Relaxed structures from a DFT study of Ge on As's site at the Ga core of the 90° Shockley partial in GaAs (F-43m)

They can include metastable forms and reference structures, such as a clean host or a free molecule. Learned potentials proposed many of the starting structures, and made any amorphous part.

The defect in the dipole's cell (As287Ga288Ge, charge +2, net moment 1 μB), relaxed in r2SCAN:
576
Lattice="19.6274 -19.6999 0.0151 21.968 19.6999 -0.0305 0 0 16.0337" pbc="T T T"
As 20.435 -16.824 0.022
Ga 22.716 -15.979 0.026
As 15.682 -13.543 0.015
As 22.617 -13.527 0.016
Ga 18 -12.716 0.016
Ga 24.889 -12.653 0.008
As 10.983 -10.266 0.025
As 17.97 -10.257 0.006
Ga 20.286 -9.434 0.004
Ga 29.508 -6.19 0.012
Ga 8.658 -6.067 0.022
As 29.567 -3.735 0.005
As 8.665 -3.576 0.029
Ga 3.838 -2.868 0.028
Ga 1.124 0.422 0.038
As 35.448 2.819 0.006
As 7.585 3.03 0.01
Ga 37.76 3.701 -0.006
As 16.662 6.129 -0.01
As 30.597 6.1 0.03
As 23.577 6.169 -0.01
Ga 32.937 6.946 0.002
Ga 18.968 6.961 -0.013
Ga 25.912 6.986 -0.002
As 12.135 9.423 -0.016
As 19.011 9.414 -0.004
As 25.961 9.452 -0.002
Ga 14.433 10.211 0.019
Ga 21.313 10.253 -0.01
Ga 28.292 10.281 0.012
As 21.289 12.712 -0.01
As 28.297 12.759 -0.001
Ga 16.697 13.463 -0.012
Ga 23.595 13.54 -0.01
As 23.498 15.998 -0.015
Ga 18.863 16.795 -0.017
As 3.481 -0.413 0.108
Ga 7.751 0.626 0.143
Ga 30.581 3.616 0.082
As 14.411 12.648 0.064
Ga 31.88 -3.014 0.213
As 32.437 -0.626 0.725
As 34.732 -0.62 1.743
Ga 10.881 0.65 1.75
As 12.279 -3.659 1.915
As 28.785 -0.471 1.939
As 14.979 -0.398 1.898
Ga 17.34 0.405 1.945
Ga 24.313 0.432 1.919
As 16.988 -16.823 2.018
Ga 19.288 -15.985 2.026
As 19.17 -13.535 2.018
As 26.029 -13.452 2.011
Ga 14.472 -12.762 2.02
Ga 21.469 -12.707 2.019
As 14.471 -10.282 2.013
As 21.438 -10.254 2.007
As 28.301 -10.225 1.989
Ga 30.616 -9.492 1.996
Ga 9.817 -9.407 2.031
Ga 16.802 -9.449 2.013
Ga 23.735 -9.418 2.008
As 30.61 -7.069 2.002
As 16.847 -6.98 2.008
As 23.768 -6.969 1.998
As 9.84 -6.914 2.024
Ga 19.18 -6.159 2.001
Ga 26.072 -6.16 1.995
Ga 12.198 -6.123 1.974
As 5.074 -3.655 2.031
As 19.305 -3.699 1.997
As 26.165 -3.706 1.988
Ga 35.115 -3.038 2.007
Ga 21.639 -2.859 1.986
Ga 28.471 -2.927 2.005
Ga 7.411 -2.802 2.045
Ga 14.664 -2.849 1.968
As 21.955 -0.411 1.963
Ga 39.289 0.427 1.981
As 4.229 2.888 2.02
As 17.662 2.851 1.975
As 24.62 2.877 1.975
As 10.864 3.051 1.987
Ga 34.155 3.565 2.01
Ga 19.983 3.692 1.977
Ga 26.998 3.671 1.99
Ga 6.45 3.825 2.026
Ga 13.189 3.767 1.966
As 20.107 6.146 1.989
As 27.08 6.14 1.996
As 34.1 6.064 1.997
As 13.244 6.198 1.987
Ga 29.431 6.938 2.039
Ga 15.551 6.966 1.994
Ga 22.423 6.987 1.992
Ga 8.687 7.052 1.956
As 15.574 9.405 2.016
As 22.473 9.445 1.996
As 29.463 9.426 2.016
Ga 17.867 10.231 1.999
Ga 24.792 10.274 1.998
As 17.838 12.68 2.002
As 24.782 12.738 1.996
Ga 20.125 13.518 1.994
Ga 27.104 13.575 2.001
As 20.022 15.973 1.985
Ga 22.304 16.812 1.986
As 21.985 19.27 2.002
Ga 32.898 -6.299 2.11
Ga 4.667 0.45 2.091
As 31.704 2.77 2.135
As 32.862 -3.87 2.237
As 7.116 -0.328 2.265
Ga 31.032 0.397 2.448
As 11.686 -0.402 3.795
Ga 11.156 -2.827 3.932
As 38.091 -0.436 3.922
Ga 27.639 0.408 3.894
Ga 35.703 0.41 3.882
As 20.441 -16.826 4.03
Ga 22.721 -15.984 4.046
As 15.678 -13.555 4.02
As 22.613 -13.536 4.026
Ga 17.997 -12.726 4.02
Ga 24.891 -12.687 4.033
As 10.982 -10.276 4.029
As 17.974 -10.268 4.012
As 24.859 -10.249 4.014
Ga 27.153 -9.454 4
Ga 13.313 -9.427 4.016
Ga 20.288 -9.441 4.011
As 20.33 -6.984 4.001
As 27.158 -7.026 4
As 13.343 -6.945 4.002
Ga 29.471 -6.325 4.006
Ga 15.688 -6.132 4.007
Ga 22.64 -6.148 4
Ga 8.676 -6.037 4.034
As 29.464 -3.912 3.994
As 36.249 -3.771 4.029
As 15.786 -3.659 4.005
As 22.758 -3.693 3.989
As 8.693 -3.523 4.047
Ga 3.819 -2.879 4.025
Ga 18.157 -2.862 3.995
Ga 25.072 -2.868 3.987
As 18.432 -0.411 3.985
As 25.336 -0.416 3.958
Ga 1.155 0.424 4.011
Ga 14.007 0.422 3.965
Ga 20.81 0.422 3.972
As 28.139 2.83 4.017
As 14.262 2.874 3.96
As 21.118 2.869 3.979
As 35.418 2.85 3.998
As 7.537 3.031 4.037
Ga 16.567 3.69 3.98
Ga 23.462 3.703 3.979
Ga 37.757 3.689 3.984
Ga 9.782 3.909 4.013
As 16.667 6.139 3.998
As 23.58 6.163 3.99
As 9.818 6.311 3.973
Ga 32.938 6.931 4.01
Ga 12.13 7.027 3.99
Ga 18.972 6.963 3.993
Ga 25.915 6.984 3.996
As 19.011 9.413 3.999
As 12.131 9.451 3.999
As 25.966 9.454 3.999
Ga 14.442 10.197 4.029
Ga 21.312 10.252 3.999
Ga 28.299 10.289 4.011
As 21.285 12.708 3.998
As 28.31 12.775 4.005
Ga 16.698 13.479 4.014
Ga 23.589 13.533 3.997
As 23.485 15.99 3.99
Ga 18.865 16.813 3.982
As 3.494 -0.419 4.052
Ga 30.564 3.607 4.131
As 30.591 6.092 4.072
As 14.43 12.624 4.072
Ga 31.674 -3.04 4.24
Ga 8.063 0.662 4.387
As 31.153 -0.637 4.767
Ga 10.287 0.657 5.445
As 28.847 -0.618 5.753
As 34.787 -0.484 5.929
Ga 39.267 0.413 5.935
As 10.916 2.977 5.935
As 16.964 -16.835 6.022
Ga 19.271 -16 6.032
As 19.16 -13.547 6.027
As 26.03 -13.476 6.047
Ga 14.511 -12.724 6.026
Ga 21.461 -12.719 6.03
As 14.492 -10.259 6.014
As 21.431 -10.265 6.018
As 28.299 -10.219 6.012
Ga 30.612 -9.474 6.024
Ga 9.817 -9.415 6.034
Ga 16.818 -9.438 6.012
Ga 23.726 -9.427 6.016
As 16.86 -6.976 5.998
As 23.756 -6.981 6.007
As 30.609 -7.046 6.032
As 9.832 -6.921 6.036
Ga 19.19 -6.156 6.001
Ga 26.059 -6.187 6.005
Ga 12.18 -6.094 6.012
As 5.015 -3.704 6.03
As 19.316 -3.699 5.986
As 26.128 -3.744 6
As 12.234 -3.602 6.011
Ga 28.429 -3.021 5.978
Ga 21.647 -2.859 5.991
Ga 35.091 -2.947 6.017
Ga 7.32 -2.831 6.038
Ga 14.639 -2.825 6.028
As 21.942 -0.41 5.973
Ga 17.32 0.418 6.017
Ga 24.274 0.443 5.972
As 4.22 2.885 6.043
As 17.673 2.86 5.988
As 24.598 2.885 5.992
Ga 19.998 3.692 5.987
Ga 26.962 3.698 5.992
Ga 34.235 3.681 6.04
Ga 13.202 3.755 5.955
As 20.111 6.148 5.997
As 34.153 6.142 6.013
As 13.249 6.189 5.984
As 27.067 6.157 6.008
Ga 15.553 6.97 6.005
Ga 22.427 6.978 5.996
Ga 29.414 6.964 6.048
Ga 8.683 7.055 5.995
As 15.577 9.407 6.031
As 22.468 9.435 6.002
As 29.454 9.441 6.024
Ga 17.874 10.224 6.005
Ga 24.785 10.255 6.004
As 17.85 12.668 6.006
As 24.76 12.715 6.002
Ga 20.129 13.528 6
Ga 27.077 13.538 6.004
As 20.025 15.986 5.99
Ga 22.309 16.822 5.995
As 22.002 19.282 5.98
Ga 32.906 -6.287 6.087
As 14.914 -0.363 6.096
Ga 4.492 0.43 6.106
Ga 6.465 3.789 6.062
As 32.875 -3.855 6.168
As 6.783 -0.411 6.17
As 31.905 2.819 6.15
Ga 32.556 0.44 6.458
As 10.271 -0.396 7.714
Ga 10.854 -2.82 7.935
As 25.486 -0.411 7.916
Ga 27.887 0.422 7.885
Ga 35.944 0.384 7.885
As 20.428 -16.828 8.042
As 15.683 -13.55 8.031
As 22.615 -13.532 8.037
Ga 18.001 -12.721 8.032
Ga 24.889 -12.659 8.036
As 10.981 -10.267 8.042
As 17.974 -10.262 8.019
As 24.873 -10.218 8.022
Ga 13.317 -9.442 8.017
Ga 20.288 -9.436 8.02
Ga 27.171 -9.404 8.012
As 13.361 -6.967 7.993
As 20.33 -6.977 8.008
As 27.2 -6.964 8.014
Ga 15.708 -6.163 8.003
Ga 29.51 -6.191 8.028
Ga 8.609 -6.128 8.041
Ga 22.642 -6.142 8.009
As 36.242 -3.795 8.004
As 15.833 -3.702 7.987
As 22.765 -3.683 7.998
As 29.568 -3.735 8.022
Ga 3.824 -2.869 8.048
Ga 18.191 -2.879 7.994
Ga 25.082 -2.853 7.997
As 18.512 -0.431 7.969
As 38.246 -0.44 7.976
Ga 20.839 0.426 7.972
As 35.447 2.817 8.023
As 7.622 2.902 8.029
As 21.124 2.872 7.994
As 28.173 2.859 7.975
As 14.305 3.017 7.996
Ga 16.625 3.741 7.995
Ga 23.46 3.712 7.997
Ga 37.76 3.696 8.011
Ga 9.852 3.816 7.953
As 30.595 6.1 8.047
As 9.83 6.24 7.977
As 16.693 6.178 8.009
As 23.573 6.165 8.006
Ga 32.936 6.944 8.018
Ga 12.131 7.001 7.991
Ga 18.994 6.987 8.004
Ga 25.907 6.976 8.014
As 12.135 9.425 8
As 19.021 9.434 8.013
As 25.948 9.438 8.014
Ga 14.434 10.213 8.037
Ga 21.321 10.262 8.007
Ga 28.276 10.256 8.03
As 21.289 12.717 8.007
As 28.258 12.724 8.018
Ga 16.699 13.465 8.004
Ga 23.593 13.539 8.008
As 23.489 15.996 8.004
Ga 18.867 16.796 8
Ga 22.708 -15.986 8.052
As 8.527 -3.659 8.051
As 3.467 -0.417 8.133
Ga 1.119 0.417 8.059
Ga 7.935 0.437 8.149
Ga 30.58 3.615 8.098
As 14.412 12.649 8.08
Ga 31.881 -3.014 8.229
Ga 13.937 0.624 8.161
As 32.438 -0.626 8.742
Ga 11.538 0.648 9.484
As 34.733 -0.62 9.76
As 12.248 -3.604 9.885
Ga 24.319 0.434 9.931
As 10.949 2.984 9.947
As 16.985 -16.826 10.038
Ga 19.284 -15.988 10.045
As 19.168 -13.537 10.036
As 26.037 -13.49 10.019
Ga 14.472 -12.768 10.033
Ga 21.467 -12.709 10.036
As 14.474 -10.29 10.021
As 21.437 -10.255 10.024
As 28.299 -10.228 10.005
Ga 16.806 -9.456 10.023
Ga 30.613 -9.492 10.013
Ga 23.732 -9.414 10.023
As 30.609 -7.069 10.019
As 16.854 -6.989 10.013
As 23.767 -6.965 10.015
As 9.834 -6.914 10.04
Ga 19.185 -6.163 10.012
Ga 26.071 -6.155 10.014
Ga 12.185 -6.093 9.966
As 19.316 -3.702 10.003
As 26.164 -3.701 10.005
Ga 35.116 -3.039 10.024
Ga 14.674 -2.858 9.967
Ga 21.648 -2.856 9.998
Ga 28.471 -2.926 10.022
As 28.782 -0.47 9.955
As 15.148 -0.424 10.003
As 21.964 -0.408 9.969
Ga 17.467 0.423 9.98
Ga 39.293 0.425 10.004
As 4.235 2.876 10.034
As 17.694 2.871 10
As 24.621 2.879 9.993
Ga 34.154 3.563 10.027
Ga 20.009 3.703 10.001
Ga 26.998 3.672 10.008
Ga 6.478 3.771 10.004
Ga 13.207 3.838 10.006
As 27.08 6.14 10.014
As 34.099 6.062 10.014
As 20.119 6.155 10.008
As 13.264 6.251 10.013
Ga 8.683 7.049 9.968
Ga 15.573 6.991 10.019
Ga 22.431 6.99 10.011
As 15.584 9.424 10.035
As 22.474 9.447 10.014
As 29.462 9.425 10.034
Ga 17.876 10.243 10.019
Ga 24.79 10.271 10.018
As 17.842 12.689 10.021
As 24.773 12.733 10.016
Ga 20.129 13.524 10.014
Ga 27.092 13.566 10.026
As 20.024 15.977 10.006
Ga 22.306 16.814 10.01
As 21.989 19.271 10.03
Ga 9.818 -9.408 10.05
Ga 32.898 -6.299 10.128
As 5.048 -3.669 10.056
Ga 7.367 -2.795 10.1
Ga 4.672 0.434 10.116
Ga 29.431 6.937 10.058
As 31.702 2.77 10.152
As 32.862 -3.87 10.254
As 7.068 -0.336 10.281
Ga 31.029 0.397 10.464
As 11.787 -0.379 11.71
Ga 11.205 -2.791 11.948
As 38.09 -0.435 11.942
Ga 27.636 0.409 11.911
Ga 35.702 0.41 11.899
As 20.442 -16.827 12.048
As 15.676 -13.555 12.036
As 22.614 -13.538 12.04
Ga 17.996 -12.725 12.036
Ga 24.892 -12.691 12.025
As 10.983 -10.276 12.047
As 17.972 -10.267 12.028
As 24.859 -10.251 12.023
Ga 27.153 -9.454 12.014
Ga 13.314 -9.43 12.015
Ga 20.287 -9.44 12.026
As 20.328 -6.983 12.017
As 27.157 -7.025 12.017
As 13.347 -6.95 11.984
Ga 29.47 -6.325 12.023
Ga 15.697 -6.15 12.01
Ga 22.638 -6.145 12.016
As 29.462 -3.912 12.011
As 36.249 -3.769 12.048
As 15.809 -3.684 11.994
As 22.757 -3.69 12.006
Ga 18.176 -2.87 12
Ga 25.071 -2.864 12.006
As 18.507 -0.422 12.017
As 25.332 -0.413 11.977
Ga 1.162 0.423 12.043
Ga 14.077 0.406 12.012
Ga 20.859 0.424 11.996
As 28.138 2.831 12.035
As 14.276 2.875 11.976
As 21.13 2.873 12.005
As 35.417 2.85 12.015
As 7.567 3 12.028
Ga 16.572 3.693 12.004
Ga 23.469 3.707 12.001
Ga 37.756 3.69 12.002
Ga 9.817 3.866 11.971
As 16.676 6.143 12.018
As 23.585 6.167 12.011
As 9.831 6.281 11.96
Ga 32.937 6.931 12.028
Ga 12.129 7.04 12.012
Ga 18.979 6.966 12.012
Ga 25.919 6.988 12.015
As 19.015 9.417 12.018
As 12.129 9.46 12.02
As 25.97 9.458 12.018
Ga 14.443 10.2 12.049
Ga 21.315 10.254 12.019
Ga 28.303 10.296 12.03
As 21.288 12.71 12.018
As 28.318 12.783 12.023
Ga 16.698 13.481 12.033
Ga 23.591 13.535 12.019
As 23.488 15.992 12.016
Ga 18.865 16.814 12.002
Ga 22.724 -15.987 12.05
Ga 8.687 -6.02 12.053
As 8.721 -3.503 12.062
Ga 3.822 -2.876 12.056
As 3.502 -0.416 12.085
Ga 30.564 3.608 12.148
As 30.591 6.093 12.091
As 14.43 12.626 12.091
Ga 31.673 -3.04 12.257
Ga 8.144 0.629 12.354
As 31.151 -0.637 12.784
Ga 10.377 0.627 13.429
As 28.845 -0.618 13.77
As 34.784 -0.484 13.946
As 10.912 2.985 13.924
As 16.965 -16.831 14.04
Ga 19.273 -15.997 14.047
As 19.159 -13.544 14.044
As 26.032 -13.459 14.044
Ga 14.509 -12.719 14.04
Ga 21.461 -12.716 14.042
As 14.489 -10.254 14.025
As 21.429 -10.262 14.034
As 28.304 -10.229 14.019
Ga 30.611 -9.471 14.043
Ga 16.817 -9.437 14.029
Ga 23.725 -9.429 14.027
As 16.857 -6.976 14.016
As 23.754 -6.982 14.023
As 9.848 -6.913 14.049
Ga 19.187 -6.157 14.018
Ga 26.057 -6.188 14.022
Ga 12.206 -6.12 14.002
As 12.287 -3.654 13.994
As 19.314 -3.7 14.007
As 26.125 -3.744 14.018
Ga 28.427 -3.022 13.996
Ga 14.672 -2.865 14.014
Ga 21.647 -2.86 14.011
Ga 35.089 -2.947 14.034
As 21.952 -0.411 14.011
Ga 17.375 0.409 14.031
Ga 24.281 0.444 14
Ga 39.264 0.416 13.955
As 4.229 2.888 14.05
As 17.668 2.855 14.012
As 24.602 2.887 14.014
Ga 19.992 3.692 14.011
Ga 26.964 3.7 14.012
Ga 6.461 3.814 14.014
Ga 13.197 3.753 13.97
As 20.111 6.147 14.017
As 34.153 6.143 14.03
As 13.251 6.188 13.997
As 27.069 6.161 14.027
Ga 8.695 7.041 13.984
Ga 15.552 6.968 14.023
Ga 22.428 6.981 14.016
As 15.578 9.405 14.049
As 22.473 9.438 14.021
As 29.459 9.447 14.041
Ga 17.873 10.222 14.023
Ga 24.792 10.263 14.023
As 17.85 12.667 14.024
As 24.774 12.725 14.021
Ga 20.129 13.528 14.019
Ga 27.094 13.555 14.025
As 20.024 15.986 14.01
Ga 22.308 16.823 14.015
As 21.998 19.283 14.001
Ga 9.82 -9.408 14.052
As 30.608 -7.044 14.05
Ga 32.905 -6.287 14.105
As 5.053 -3.684 14.052
Ga 7.38 -2.829 14.081
As 15.018 -0.416 14.075
Ga 4.531 0.436 14.127
Ga 34.234 3.682 14.057
Ga 29.416 6.968 14.067
As 32.874 -3.854 14.185
As 6.863 -0.393 14.182
As 31.905 2.82 14.168
Ga 32.554 0.44 14.474
Ge 11.181 -0.339 15.615
As 25.488 -0.413 15.941
Ga 27.888 0.421 15.905
Ga 35.94 0.386 15.901
Ga 9.864 3.833 15.948
As 24.873 -10.215 16.034
Ga 13.32 -9.441 16.035
Ga 27.175 -9.412 16.022
As 13.363 -6.972 16.012
As 20.325 -6.975 16.029
As 27.201 -6.97 16.028
Ga 15.707 -6.162 16.026
Ga 22.639 -6.145 16.028
As 36.24 -3.796 16.021
As 15.829 -3.704 16.015
As 22.76 -3.685 16.019
Ga 18.184 -2.882 16.015
Ga 25.08 -2.855 16.017
Ga 11.067 -2.756 15.969
As 18.503 -0.434 16.013
As 38.24 -0.441 15.992
Ga 20.829 0.423 16.006
Ga 13.684 0.454 15.964
As 14.222 2.877 15.991
As 21.121 2.87 16.014
As 28.174 2.859 15.993
Ga 16.543 3.677 16.011
Ga 23.458 3.714 16.017
As 9.828 6.253 15.987
Ga 12.135 6.997 16.004
